Relaxed structures from a DFT study of these cases:
- an N dangling bond (backed by three Ga) with added Cl near the interface of Si3N4 on the polar faces of Al0.25Ga0.75N
- an N dangling bond (backed by three Ga) near the interface of Si3N4 on the polar faces of Al0.25Ga0.75N

They can include metastable forms and reference structures, such as a clean host or a free molecule. Learned potentials proposed many of the starting structures, and made any amorphous part.

A periodic cell (Al20ClGa55H20N146Si50, charge +1, net moment 1 μB), relaxed in HSE06:
292
Lattice="11.4786 0 0 -0.4415 11.4701 0 -0.3003 -0.2072 23.7841" pbc="T T T"
H 7.195 10.289 0
N 10.186 1.207 0.45
N 0.046 6.629 0.524
N 9.168 4.429 0.673
N 6.981 1.986 0.792
N 3.824 2.707 0.829
N 0.748 3.523 0.831
N 6.074 5.032 0.762
N 10.544 9.687 0.805
N 4.302 11.067 0.765
N 1.624 0.413 0.948
N 8.221 7.378 0.936
N 2.098 8.902 0.853
N 3.087 5.803 0.964
N 5.19 8.058 0.983
N 7.451 10.406 0.972
Ga 8.735 2.496 1.241
Ga 10.154 7.86 1.282
Al 9.231 10.974 1.304
Ga 6.525 0.284 1.427
Ga 3.349 0.89 1.438
Al 0.397 1.679 1.351
Ga 5.668 3.184 1.405
Ga 10.952 4.869 1.396
Ga 1.784 7.051 1.391
Al 0.82 10.193 1.428
Ga 2.573 4.09 1.463
Ga 7.804 5.505 1.498
Al 4.74 6.265 1.48
Ga 3.851 9.349 1.534
Ga 6.903 8.691 1.644
N 8.779 2.516 3.245
N 10.062 7.831 3.241
N 9.201 10.937 3.219
N 0.343 1.754 3.265
N 10.95 4.843 3.305
N 0.836 10.073 3.329
N 6.512 0.205 3.368
N 3.478 0.951 3.38
N 5.647 3.32 3.357
N 2.562 4.051 3.406
N 7.807 5.538 3.394
N 4.808 6.326 3.393
N 1.714 7.113 3.377
N 3.871 9.328 3.448
N 6.923 8.623 3.511
Ga 1.67 0.445 3.923
Ga 10.086 1.241 3.94
Ga 6.985 2.015 3.936
Al 3.02 5.824 3.937
Ga 10.519 9.644 3.92
Ga 3.887 2.751 3.996
Ga 0.791 3.516 3.969
Ga 9.198 4.276 3.967
Al 6.062 5.049 4
Ga -0.057 6.606 3.986
Ga 8.312 7.337 3.995
Al 5.18 8.076 4.048
Al 2.112 8.855 4.015
Ga 7.44 10.455 4.001
Ga 4.329 11.149 4.052
N 1.679 0.458 5.891
N 10.084 1.223 5.888
N 6.976 1.956 5.901
N 3.882 2.747 5.933
N 0.761 3.542 5.919
N 9.24 4.295 5.906
N 6.091 5.039 5.874
N 2.982 5.84 5.856
N -0.051 6.559 5.932
N 8.322 7.357 5.919
N 5.173 8.126 5.915
N 2.145 8.851 5.908
N 10.516 9.645 5.869
N 7.409 10.458 5.937
N 4.356 11.13 5.995
Al 6.533 0.215 6.548
Ga 8.751 2.493 6.52
Ga 5.654 3.253 6.545
Ga 2.555 4.047 6.53
Al 10.972 4.8 6.528
Ga 7.861 5.552 6.509
Ga 4.756 6.315 6.533
Al 1.704 7.091 6.497
Ga 10.099 7.872 6.542
Ga 6.961 8.643 6.517
Al 3.876 9.365 6.538
Ga 3.437 0.962 6.573
Ga 0.372 1.736 6.561
Ga 0.812 10.145 6.552
Ga 9.202 10.915 6.551
N 6.527 0.214 8.445
N 10.983 4.788 8.42
N 7.819 5.55 8.438
N 1.715 7.092 8.383
N 3.911 9.328 8.422
N 3.412 0.998 8.53
N 0.407 1.698 8.527
N 8.749 2.498 8.457
N 5.622 3.279 8.496
N 2.602 4.004 8.485
N 4.816 6.312 8.484
N 10.096 7.908 8.477
N 6.937 8.623 8.455
N 0.834 10.189 8.521
N 9.204 10.912 8.497
Ga 9.192 4.307 9.033
Ga -0.048 6.6 9.031
Ga 8.305 7.356 9.023
Al 5.213 8.088 9.036
Ga 10.08 1.233 9.114
Ga 6.973 1.997 9.1
Al 3.888 2.755 9.109
Ga 0.834 3.513 9.135
Al 6.098 5.029 9.058
Ga 3.01 5.811 9.096
Ga 2.143 8.854 9.113
Ga 7.419 10.406 9.091
Ga 4.3 11.132 9.073
Al 1.707 0.451 9.172
Ga 10.55 9.691 9.197
N 6.123 4.997 10.948
N 8.338 7.377 10.929
N 5.208 8.083 10.921
N 3.897 2.761 11.006
N 9.191 4.31 10.955
N 2.959 5.839 11.04
N -0.023 6.639 10.952
N 4.259 11.045 11.01
N 1.681 0.45 11.095
N 10.064 1.293 11.054
N 7.034 1.978 11.066
N 0.815 3.494 11.129
N 2.172 8.803 11.078
N 7.427 10.408 11.051
N 10.552 9.752 11.211
Ga 10.963 4.862 11.527
Ga 6.461 0.164 11.592
Al 8.782 2.577 11.58
Ga 5.664 3.225 11.63
Ga 7.856 5.615 11.584
Ga 4.777 6.269 11.558
Ga 10.094 7.897 11.604
Ga 6.979 8.593 11.567
Al 3.921 9.262 11.603
Ga 3.471 0.964 11.709
Al 0.348 1.707 11.651
Al 1.665 7.069 11.677
Ga 2.6 4.055 11.781
Ga 9.127 11.025 11.755
Ga 0.938 10.114 11.864
H 0.228 1.512 13.23
H 3.721 1.123 13.293
N 6.098 0.018 13.425
N 8.942 2.945 13.386
N 10.796 5.196 13.455
N 8.076 5.764 13.498
N 5.01 6.101 13.454
N 1.39 7.153 13.55
N 9.989 7.81 13.497
N 6.979 8.275 13.456
N 4.056 8.683 13.556
N 5.575 3.136 13.731
N 2.954 4.275 13.656
N 9.023 0.006 13.807
N 1.577 9.83 13.81
H 6.546 3.389 13.942
H -0.016 4.533 13.875
Si 9.152 4.564 13.931
H 4.263 9.618 13.943
Si 8.394 7.404 14.003
Si 5.488 7.61 14.039
Si -0.216 6.837 14.11
Si 4.555 4.649 14.211
H 0.452 2.655 14.303
Si 2.383 8.344 14.31
Si 5.612 1.352 14.447
H 9.321 10.982 14.355
Si 6.96 11.194 14.484
Si 8.843 1.726 14.567
N 0.561 3.389 15.012
N 7.264 1.388 15.15
Si 2.181 3.904 15.12
Si 0.907 10.61 15.1
N 1.535 0.811 15.37
N 10.682 10.66 15.522
N 9.207 4.32 15.6
N 3.377 2.746 15.707
N 8.467 7.848 15.714
N 4.664 0.476 15.766
N 10.102 1.844 15.769
N 5.692 7.653 15.753
N 6.595 10.18 15.786
N 4.71 4.84 15.944
N -0.382 6.789 15.866
Si 10.621 3.465 16.023
N 2.811 8.051 16.007
Si -0.088 0.818 16.121
Si 3.032 1.184 16.135
H 9.044 5.114 16.201
N 1.957 5.255 16.247
Si 7.038 8.589 16.276
Si 9.812 7.583 16.741
Si 4.377 7.934 16.741
N 1.292 10.034 16.744
Si 4.543 3.35 16.833
Si 5.272 10.871 16.762
H 6.422 2.061 16.913
Si 3.449 5.398 17.048
Si 0.506 5.755 16.993
Si -0.358 10.209 17.135
Si 2.518 9.171 17.435
N 4.252 9.58 17.376
N 11.076 4.223 17.466
N 5.7 2.368 17.572
N 2.591 1.356 17.779
H 6.808 6.089 17.761
N 10.308 8.924 17.777
N -0.144 0.319 17.853
N 4.063 6.707 17.949
N 6.849 0.131 18.018
N 9.414 6.445 17.954
N 7.102 8.775 17.997
N 3.507 4.012 18.058
H 2.021 0.626 18.175
N 0.633 6.755 18.427
H 8.777 2.158 18.475
Si 7.954 6.014 18.681
Si 7.383 10.375 18.695
Si 2.689 2.73 18.781
Si 10.083 3.902 18.906
Si 5.906 1.289 18.994
N 9.658 2.223 18.977
N 8.379 4.453 19.226
Si 10.607 6.515 19.212
N 2.13 8.853 19.181
Si 10.375 0.7 19.267
N 8.987 10.679 19.365
Si 10.141 9.314 19.466
Si 6.524 8.149 19.552
Si 4.293 6.274 19.659
N 4.991 -0.072 19.805
N 1.333 3.031 19.829
Si 1.633 7.27 19.776
N 3.85 2.28 19.944
N 10.967 4.986 19.93
N 5.443 4.9 20.019
N 2.588 5.864 20.122
N 7.532 6.911 20.139
N 4.925 7.931 20.114
N 6.652 9.785 20.146
N 6.417 2.477 20.221
N 9.953 7.787 20.157
Si 7.117 4.047 20.294
N 2.154 0.318 20.361
N -0.009 9.901 20.438
Si 1.737 10.063 20.42
Si 1.163 4.662 20.461
Si 3.786 0.732 20.642
Si 4.909 3.358 20.598
Si 4.787 9.742 20.628
Si 1.143 1.601 20.902
H -0.364 10.717 20.949
N 10.996 0.954 20.994
Si 8.777 7.367 21.298
N 0.739 7.372 21.399
H 0.19 8.229 21.351
N 3.167 9.873 21.519
Si 7.247 10.284 21.691
N 8.347 0.415 21.964
N 7.345 4.331 22.033
N 8.452 8.991 22.021
H 7.548 0.994 22.241
N 0.82 4.829 22.178
N 9.607 6.043 22.194
N 5.567 10.171 22.238
N 4.069 0.925 22.325
N 4.51 3.593 22.256
H 5.243 6.029 22.333
Si 9.826 1.308 22.361
N 1.67 2.287 22.397
N 10.121 3.07 22.38
Si -0.112 6.239 22.483
Si 8.962 4.425 22.683
Si 5.729 4.718 22.787
Si 4.055 10.822 22.801
Si 3.418 2.39 22.894
Si 0.389 3.36 22.893
Cl 7.194 7.213 23.153
H 1.881 8.682 23.618
H 10.229 9.496 23.567
H 4.907 7.914 23.751

A periodic cell (Al20ClGa55H20N146Si50), relaxed in HSE06:
292
Lattice="11.4786 0 0 -0.4415 11.4701 0 -0.3003 -0.2072 23.7841" pbc="T T T"
N 10.182 1.21 0.454
N 0.049 6.627 0.532
N 9.164 4.43 0.675
N 6.975 1.987 0.817
N 3.817 2.705 0.832
N 0.745 3.523 0.832
N 6.064 5.015 0.778
N 10.536 9.683 0.795
N 4.3 11.069 0.768
N 8.215 7.36 0.949
N 2.096 8.901 0.85
N 1.619 0.413 0.957
N 3.083 5.801 0.982
N 5.185 8.056 0.987
N 7.445 10.405 0.976
Ga 8.735 2.494 1.227
Al 0.389 1.678 1.345
Ga 10.133 7.856 1.256
Al 9.225 10.969 1.29
Ga 6.526 0.276 1.417
Ga 3.348 0.885 1.43
Ga 5.658 3.181 1.41
Ga 10.947 4.871 1.391
Ga 1.778 7.052 1.389
Al 0.807 10.187 1.409
Ga 2.566 4.086 1.461
Ga 7.801 5.498 1.51
Al 4.74 6.262 1.48
Ga 3.851 9.349 1.527
Ga 6.912 8.68 1.623
N 8.777 2.514 3.247
N 10.056 7.828 3.235
N 9.198 10.936 3.217
N 0.339 1.754 3.265
N 10.947 4.841 3.306
N 0.83 10.068 3.321
N 6.509 0.201 3.369
N 3.474 0.948 3.38
N 5.639 3.316 3.368
N 2.558 4.048 3.409
N 7.803 5.528 3.411
N 4.807 6.323 3.398
N 1.71 7.112 3.381
N 3.867 9.326 3.447
N 6.92 8.62 3.504
Ga 1.664 0.44 3.909
Ga 10.081 1.237 3.933
Ga 6.983 2.01 3.926
Al 3.017 5.823 3.929
Ga 10.513 9.638 3.906
Ga 3.881 2.746 3.995
Ga 0.786 3.515 3.965
Ga 9.196 4.271 3.967
Al 6.058 5.044 4.003
Ga -0.064 6.607 3.978
Ga 8.308 7.334 3.987
Al 5.179 8.075 4.04
Al 2.108 8.855 4.008
Ga 7.437 10.449 3.99
Ga 4.326 11.146 4.046
N 1.676 0.455 5.885
N 10.082 1.221 5.888
N 6.973 1.954 5.901
N 3.877 2.744 5.935
N 0.758 3.54 5.919
N 9.239 4.292 5.91
N 6.087 5.036 5.88
N 2.979 5.838 5.854
N -0.055 6.558 5.931
N 8.319 7.355 5.918
N 5.17 8.124 5.912
N 2.142 8.85 5.905
N 10.512 9.642 5.864
N 7.407 10.455 5.933
N 4.353 11.128 5.993
Al 6.532 0.212 6.541
Ga 8.748 2.49 6.516
Ga 5.651 3.249 6.541
Ga 2.552 4.046 6.526
Al 10.969 4.799 6.525
Ga 7.858 5.551 6.505
Ga 4.752 6.314 6.529
Al 1.701 7.09 6.49
Ga 10.096 7.87 6.536
Ga 6.958 8.641 6.511
Al 3.874 9.364 6.532
Ga 0.808 10.143 6.544
Ga 9.199 10.912 6.544
Ga 3.433 0.959 6.568
Ga 0.369 1.733 6.555
N 6.526 0.213 8.442
N 10.982 4.788 8.419
N 7.817 5.549 8.437
N 1.713 7.091 8.38
N 3.909 9.326 8.419
N 3.41 0.996 8.527
N 0.405 1.697 8.524
N 8.747 2.497 8.456
N 5.62 3.278 8.496
N 2.6 4.003 8.484
N 4.814 6.311 8.483
N 10.094 7.907 8.475
N 6.935 8.622 8.452
N 0.831 10.187 8.517
N 9.202 10.91 8.494
Ga 9.19 4.306 9.031
Ga -0.05 6.599 9.028
Ga 8.303 7.355 9.02
Al 5.211 8.087 9.033
Ga 10.078 1.231 9.111
Ga 6.972 1.996 9.097
Al 3.886 2.753 9.106
Ga 0.832 3.511 9.132
Al 6.096 5.028 9.056
Ga 3.008 5.811 9.094
Ga 2.14 8.853 9.11
Ga 7.418 10.405 9.088
Ga 4.299 11.13 9.07
Al 1.704 0.449 9.168
Ga 10.548 9.69 9.195
N 6.122 4.997 10.948
N -0.024 6.639 10.95
N 8.337 7.377 10.926
N 5.207 8.083 10.919
N 3.896 2.76 11.003
N 9.19 4.311 10.953
N 2.958 5.84 11.038
N 7.426 10.408 11.049
N 4.259 11.044 11.008
N 1.678 0.447 11.088
N 10.062 1.293 11.052
N 7.034 1.979 11.064
N 0.814 3.494 11.127
N 2.171 8.803 11.076
N 10.55 9.751 11.21
Ga 10.963 4.863 11.529
Ga 6.46 0.165 11.593
Al 0.347 1.705 11.647
Al 8.782 2.578 11.579
Ga 5.662 3.225 11.63
Ga 7.855 5.616 11.587
Ga 4.777 6.27 11.559
Ga 10.092 7.896 11.605
Ga 6.979 8.592 11.567
Al 3.921 9.262 11.603
Ga 3.466 0.962 11.707
Al 1.664 7.069 11.677
Ga 2.6 4.055 11.781
Ga 9.126 11.025 11.759
Ga 0.937 10.113 11.869
H 0.23 1.507 13.225
H 3.692 1.113 13.286
N 6.103 0.029 13.425
N 8.945 2.947 13.383
N 10.797 5.199 13.455
N 8.078 5.766 13.499
N 5.012 6.105 13.453
N 1.39 7.154 13.548
N 9.989 7.811 13.496
N 6.981 8.274 13.453
N 4.057 8.687 13.554
N 5.577 3.138 13.73
N 2.956 4.279 13.653
N 9.029 0.004 13.805
N 1.573 9.828 13.812
H 6.549 3.394 13.938
H -0.016 4.535 13.877
Si 9.155 4.566 13.934
H 4.261 9.619 13.946
Si 8.395 7.408 14.011
Si 5.49 7.614 14.043
Si -0.216 6.841 14.117
Si 4.555 4.653 14.212
H 0.458 2.654 14.304
Si 2.383 8.344 14.315
H 9.326 10.984 14.36
Si 5.624 1.358 14.458
Si 6.964 11.196 14.486
Si 8.853 1.728 14.567
N 0.564 3.394 15.007
N 7.275 1.392 15.15
Si 2.184 3.908 15.12
Si 0.905 10.606 15.109
N 1.541 0.808 15.368
N 10.682 10.661 15.53
N 9.211 4.319 15.601
N 3.381 2.749 15.7
N 8.47 7.854 15.717
N 4.67 0.482 15.763
N 10.114 1.844 15.761
N 5.695 7.658 15.753
N 6.594 10.182 15.782
N 4.71 4.844 15.941
N -0.381 6.796 15.868
Si 10.627 3.466 16.026
N 2.813 8.05 16.005
Si -0.08 0.818 16.128
Si 3.036 1.187 16.133
H 9.044 5.107 16.211
N 1.96 5.259 16.242
Si 7.042 8.594 16.288
Si 4.379 7.938 16.745
N 1.29 10.027 16.745
Si 4.543 3.354 16.833
Si 9.815 7.594 16.756
Si 5.275 10.874 16.769
H 6.428 2.071 16.922
Si 0.51 5.759 16.996
Si 3.449 5.403 17.052
Si -0.36 10.212 17.153
Si 2.516 9.169 17.442
N 4.248 9.585 17.368
N 11.083 4.226 17.463
N 5.699 2.375 17.571
N 2.602 1.36 17.777
H 6.817 6.109 17.799
N 10.306 8.929 17.794
N -0.119 0.336 17.851
N 4.064 6.711 17.949
N 6.841 0.137 18.013
N 9.42 6.437 17.95
N 7.098 8.786 18
N 3.506 4.013 18.053
H 2.03 0.631 18.174
N 0.644 6.75 18.426
H 8.746 2.172 18.532
Si 7.966 6.04 18.719
Si 7.381 10.387 18.704
Si 2.698 2.73 18.787
Si 10.084 3.911 18.906
Si 5.899 1.292 18.998
N 9.664 2.234 18.961
N 8.384 4.463 19.235
Si 10.613 6.514 19.213
N 2.128 8.855 19.181
Si 10.376 0.708 19.257
N 8.987 10.705 19.309
Si 10.115 9.317 19.508
Si 6.537 8.16 19.572
Si 4.304 6.287 19.666
N 4.996 -0.065 19.806
N 1.344 3.036 19.831
Si 1.635 7.273 19.782
N 3.861 2.279 19.944
N 10.977 4.984 19.928
N 5.447 4.902 20.017
N 2.596 5.869 20.124
N 4.932 7.935 20.114
N 6.423 2.48 20.217
N 7.557 6.942 20.163
N 9.98 7.769 20.152
N 6.657 9.795 20.156
Si 7.122 4.051 20.297
N 2.158 0.325 20.359
N -0.006 9.913 20.436
Si 1.738 10.069 20.422
Si 1.17 4.665 20.464
Si 4.916 3.36 20.602
Si 4.823 9.758 20.648
Si 3.79 0.728 20.65
Si 1.144 1.603 20.9
N 10.998 0.968 20.983
H -0.365 10.707 20.975
Si 8.791 7.49 21.346
N 0.753 7.377 21.409
H 0.192 8.228 21.352
N 3.175 9.885 21.514
Si 7.355 10.226 21.707
N 8.353 0.429 21.937
N 7.347 4.313 22.034
N 8.541 9.065 21.983
H 7.534 1.013 22.113
N 0.825 4.832 22.181
N 9.612 6.065 22.207
N 5.587 10.175 22.246
N 4.071 0.925 22.332
Si 9.814 1.313 22.343
N 4.517 3.587 22.261
H 5.214 6.006 22.323
N 1.67 2.288 22.398
N 10.122 3.079 22.382
Si -0.117 6.242 22.481
Si 8.966 4.45 22.678
Si 5.738 4.715 22.796
Si 4.081 10.819 22.797
Si 3.419 2.389 22.894
Si 0.384 3.362 22.89
Cl 7.144 7.049 23.181
H 1.88 8.677 23.615
H 10.152 9.483 23.553
H 4.915 7.913 23.755
H 6.92 10.066 23.78

A periodic cell (Al20ClGa55H20N146Si50, charge -1, net moment 1 μB), relaxed in HSE06:
292
Lattice="11.4786 0 0 -0.4415 11.4701 0 -0.3003 -0.2072 23.7841" pbc="T T T"
N 10.191 1.201 0.452
N 0.066 6.621 0.543
N 9.165 4.409 0.681
N 6.984 1.976 0.825
N 3.823 2.7 0.837
N 0.746 3.52 0.836
N 6.074 5.021 0.775
N 10.565 9.677 0.811
N 4.311 11.065 0.769
N 2.116 8.896 0.859
N 1.635 0.412 0.969
N 3.097 5.792 0.997
N 5.202 8.043 0.988
N 7.47 10.396 0.969
Ga 8.742 2.494 1.225
N 8.355 7.346 1.21
Al 0.397 1.674 1.343
Ga 10.178 7.854 1.321
Al 9.245 10.956 1.291
Ga 6.547 0.256 1.407
Ga 3.366 0.88 1.434
Ga 5.676 3.186 1.398
Ga 10.944 4.873 1.391
Ga 1.793 7.045 1.389
Al 0.828 10.185 1.417
Ga 2.57 4.079 1.462
Ga 7.818 5.541 1.473
Al 4.758 6.258 1.478
Ga 3.881 9.338 1.525
Ga 6.981 8.619 1.552
N 9.219 10.931 3.222
N 0.351 1.751 3.268
N 8.791 2.507 3.251
N 10.96 4.841 3.312
N 10.122 7.841 3.313
N 0.854 10.072 3.332
N 6.525 0.196 3.366
N 3.491 0.947 3.386
N 5.651 3.313 3.365
N 2.568 4.043 3.415
N 7.813 5.511 3.411
N 4.823 6.318 3.402
N 1.734 7.109 3.389
N 3.883 9.324 3.448
N 6.931 8.621 3.481
Ga 1.681 0.442 3.906
Ga 10.091 1.232 3.931
Ga 6.995 2.006 3.913
Al 3.037 5.82 3.923
Ga 8.326 7.333 3.949
Ga 10.54 9.646 3.929
Ga 3.897 2.745 3.991
Ga 0.795 3.513 3.963
Ga 9.202 4.272 3.959
Al 6.079 5.041 3.995
Ga -0.033 6.599 4
Al 5.207 8.076 4.025
Al 2.128 8.852 4.008
Ga 7.449 10.43 3.971
Ga 4.345 11.141 4.04
N 1.69 0.456 5.889
N 10.093 1.22 5.891
N 6.985 1.952 5.898
N 3.89 2.743 5.936
N 0.77 3.537 5.923
N 9.253 4.29 5.912
N 6.098 5.034 5.88
N 2.992 5.836 5.857
N 8.332 7.354 5.906
N 5.184 8.123 5.907
N 2.156 8.849 5.91
N 10.53 9.65 5.886
N 7.42 10.454 5.928
N -0.035 6.55 5.953
N 4.366 11.127 5.993
Al 6.546 0.21 6.532
Ga 8.758 2.491 6.51
Ga 5.665 3.248 6.535
Ga 2.564 4.045 6.521
Al 10.98 4.794 6.528
Ga 7.872 5.554 6.491
Ga 4.767 6.314 6.52
Al 1.717 7.088 6.494
Ga 10.105 7.868 6.527
Ga 6.975 8.637 6.496
Al 3.889 9.361 6.526
Ga 0.824 10.144 6.548
Ga 9.207 10.913 6.544
Ga 3.447 0.958 6.563
Ga 0.38 1.731 6.553
N 6.534 0.214 8.439
N 10.99 4.786 8.424
N 7.825 5.55 8.432
N 1.723 7.093 8.385
N 6.943 8.623 8.447
N 3.918 9.327 8.417
N 3.418 0.997 8.527
N 0.413 1.696 8.527
N 8.755 2.497 8.455
N 5.628 3.278 8.495
N 2.607 4.003 8.485
N 4.823 6.312 8.481
N 10.102 7.908 8.473
N 0.841 10.187 8.522
N 9.209 10.911 8.497
Ga 9.196 4.307 9.027
Al 6.105 5.029 9.049
Ga -0.043 6.6 9.024
Ga 8.311 7.355 9.013
Al 5.221 8.087 9.027
Ga 10.084 1.232 9.109
Ga 6.979 1.996 9.092
Al 3.894 2.754 9.102
Ga 0.84 3.511 9.131
Ga 3.018 5.811 9.09
Ga 2.15 8.855 9.111
Ga 7.424 10.404 9.083
Ga 4.307 11.131 9.063
Al 1.712 0.449 9.167
Ga 10.556 9.689 9.191
N 6.127 4.999 10.944
N -0.02 6.64 10.948
N 8.34 7.378 10.922
N 5.21 8.086 10.915
N 3.9 2.763 11.001
N 9.194 4.314 10.952
N 2.962 5.841 11.036
N 7.428 10.41 11.048
N 4.262 11.046 11.003
N 1.681 0.448 11.088
N 10.065 1.294 11.052
N 7.037 1.982 11.061
N 0.816 3.495 11.128
N 2.174 8.807 11.08
N 10.553 9.753 11.211
Ga 10.966 4.865 11.53
Ga 6.463 0.169 11.588
Al 0.35 1.706 11.646
Al 8.786 2.581 11.578
Ga 5.666 3.228 11.627
Ga 7.86 5.619 11.585
Ga 4.781 6.272 11.553
Ga 10.095 7.897 11.603
Ga 6.982 8.593 11.565
Al 3.924 9.264 11.602
Ga 3.469 0.964 11.704
Al 1.666 7.071 11.677
Ga 2.602 4.057 11.779
Ga 9.129 11.026 11.758
Ga 0.938 10.115 11.876
H 0.233 1.502 13.222
H 3.685 1.116 13.282
N 6.097 0.039 13.419
N 8.948 2.95 13.382
N 5.008 6.108 13.448
N 6.977 8.274 13.449
N 10.797 5.204 13.455
N 8.078 5.769 13.499
N 1.387 7.155 13.545
N 9.986 7.814 13.493
N 4.051 8.692 13.551
N 5.57 3.145 13.728
N 2.947 4.287 13.65
N 9.024 0.007 13.805
N 1.556 9.827 13.825
H 6.539 3.402 13.941
H -0.018 4.538 13.881
Si 9.156 4.569 13.934
H 4.255 9.622 13.948
Si 8.394 7.412 14.015
Si 5.484 7.617 14.04
Si -0.219 6.847 14.121
Si 4.544 4.66 14.21
H 0.455 2.646 14.305
Si 2.375 8.346 14.318
H 9.316 10.984 14.366
Si 5.616 1.364 14.457
Si 6.955 11.206 14.482
Si 8.85 1.732 14.568
N 0.557 3.393 15
N 7.269 1.4 15.142
Si 2.173 3.915 15.119
Si 0.881 10.59 15.131
N 1.523 0.795 15.377
N 9.212 4.32 15.599
N 10.66 10.649 15.558
N 3.365 2.75 15.691
N 5.685 7.664 15.747
N 8.467 7.865 15.717
N 4.658 0.486 15.755
N 10.111 1.841 15.759
N 6.577 10.189 15.769
N 4.692 4.848 15.936
N -0.384 6.811 15.869
Si 10.625 3.461 16.027
N 2.804 8.048 16.003
Si -0.095 0.806 16.146
Si 3.021 1.188 16.13
H 9.052 5.107 16.213
N 1.945 5.264 16.241
Si 7.032 8.604 16.279
Si 4.371 7.94 16.744
Si 4.527 3.358 16.826
Si 9.81 7.608 16.77
N 1.265 10.009 16.761
Si 5.261 10.879 16.767
H 6.423 2.085 16.926
Si 0.494 5.763 17.004
Si 3.434 5.407 17.054
Si -0.383 10.204 17.192
N 4.231 9.589 17.36
N 11.082 4.22 17.461
Si 2.502 9.163 17.453
N 5.683 2.385 17.563
H 6.837 6.075 17.716
N 2.593 1.36 17.774
N 10.275 8.928 17.836
N -0.121 0.342 17.867
N 9.428 6.421 17.932
N 4.056 6.712 17.947
N 6.811 0.149 18.005
N 3.492 4.013 18.047
N 7.07 8.806 17.981
H 2.017 0.634 18.171
N 0.626 6.75 18.434
H 8.675 2.189 18.712
Si 7.959 6.034 18.673
Si 7.356 10.401 18.694
Si 2.697 2.727 18.79
Si 10.07 3.912 18.901
Si 5.863 1.304 18.999
N 9.657 2.238 18.956
N 8.373 4.464 19.224
Si 10.591 6.512 19.228
N 2.112 8.852 19.187
Si 10.36 0.708 19.263
N 8.959 10.724 19.294
Si 6.518 8.164 19.548
Si 10.05 9.301 19.586
Si 4.293 6.293 19.675
N 4.979 -0.071 19.8
N 1.353 3.032 19.84
Si 1.616 7.271 19.791
N 3.882 2.261 19.921
N 10.97 4.974 19.925
N 5.428 4.903 20.027
N 2.584 5.87 20.123
N 7.543 6.941 20.079
N 4.912 7.946 20.098
N 6.639 9.798 20.143
N 6.427 2.489 20.208
N 9.937 7.733 20.185
Si 7.11 4.075 20.3
N 2.142 0.321 20.355
Si 1.718 10.062 20.431
Si 1.159 4.663 20.468
N -0.028 9.905 20.456
Si 4.916 3.35 20.613
Si 4.816 9.757 20.647
Si 3.776 0.715 20.651
Si 1.133 1.598 20.905
N 10.989 0.965 20.985
H -0.379 10.692 21.008
N 0.736 7.372 21.412
Si 8.7 7.475 21.392
H 0.165 8.214 21.352
N 3.165 9.884 21.515
Si 7.357 10.255 21.685
N 8.339 0.461 21.921
N 8.613 9.147 21.884
N 7.323 4.333 22.035
H 7.523 1.049 22.092
N 0.815 4.83 22.184
N 9.595 6.052 22.226
N 5.584 10.199 22.232
N 4.046 0.914 22.333
Si 9.807 1.318 22.345
N 4.521 3.554 22.266
N 1.658 2.282 22.404
N 10.113 3.078 22.384
H 4.97 5.951 22.371
Si -0.139 6.237 22.488
Si 8.947 4.457 22.69
Si 5.702 4.755 22.792
Cl 6.961 7.178 22.842
Si 4.08 10.816 22.797
Si 3.413 2.381 22.899
Si 0.373 3.36 22.892
H 1.894 8.673 23.624
H 10.176 9.458 23.569
H 4.935 7.88 23.755
H 6.973 10.061 23.766
